Computed values

Calculations on NbTaTi in P3m1 with r²SCAN yield an E$_f$ of 0.0 eV atom⁻¹.